ωB97X-D3(BJ) run on the gas-phase ligand exchange TiCl4 + AlH(CH3)2 → TiHCl3 + Al(CH3)2Cl finished: reacting Ti-Cl bond length in reactant 1 = 2.16 Å, Mayer's bond order for the reacting titanium-chlorine bond in the first-listed reactant = 1.20, Hirshfeld stockholder charge of the first reactant's titanium atom = 0.42 e, d(Al–H) of the reacting bond in the second reactant = 1.59 Å, Mayer bond order in reactant 2 of the Al–H bond involved in the reaction = 0.94, Hirshfeld charge on Al in the second reactant = 0.55 e
ωB97X-D3(BJ) run on gaseous TiCl(NH2)3⁻, doublet, anion of: triamidochlorotitanium finished: Ti–Cl distance = 2.388 Å, shortest center-to-ligand Ti-N distance = 1.968 Å, longest centre–ligand distance r_max(Ti–N) = 1.980 Å, θ_min(Cl–Ti–N) = 106 degrees, θ_max(Cl–Ti–N) = 115 degrees, narrowest N–Ti–N angle = 107 degrees
ωB97X-D3(BJ) run on gaseous TiCl(NH2)2, name: diamidochlorotitanium finished: Ti–Cl distance = 2.242 Å, Ti–N distance (center to ligand) = 1.894 Å, θ(Cl–Ti–N) = 121 degrees, N–Ti–N angle = 118 degrees
ωB97X-D3(BJ) run on gaseous TiCl3Br⁻, doublet, anion of: bromotrichlorotitanium finished: Ti–Cl distance (center to ligand) = 2.275 Å, Ti–Br distance = 2.436 Å, θ_min(Br–Ti–Cl) = 106 degrees, θ_max(Br–Ti–Cl) = 111 degrees, narrowest Cl–Ti–Cl angle = 106 degrees, largest Cl–Ti–Cl bond angle = 113 degrees